Simulation summary

BaNiSi₂ (space group Pmmn, orthorhombic) was studied in r²SCAN, where its (ρλ)_max (worst transport axis) equals 158 ×10⁻¹⁶ Ω m².
Al₂O₇Si₂ (space group C2/m, monoclinic) was studied in r²SCAN, where its effective mass of electrons equals 0.43 m0.